Computed values

## V5Pd [Cmmm]
hybrid DFT (HSE06) results
theoretical band gap Eg: 0.00 eV

## Po2As2Se [C2/m]
HSE06+D3(BJ) results
theoretical band gap Eg: 0.27 eV